[r2SCAN] calcium manganese selenide (CaMnSe2) (P-3m1): nearest neighbours (Mn–Se) = 2.76 Å, nearest neighbours (Ca–Se) = 2.94 Å